DFT results

* bare MgO(100), one impact of a neutral 25 eV Ar atom, incident along the normal, aimed at a point 0.1 Å from the highest atom, which is O, on a line that passes 0.09 Å from O at the top and 0.10 Å from Mg 2.1 Å below the top, slab at 0 K: r2SCAN molecular dynamics (remark: not checked against measurements; one trajectory, not a mean) θf (scattered Ar, from normal) 13 °, change in flight direction of the Ar projectile on reflection 167 °